Calculated properties

RPBE gives diffusion of bromine in bulk rhodium (remark: the same calculation in r2SCAN missed its lab check) an Em(Br_Rh–V_Rh) of 2.00 eV.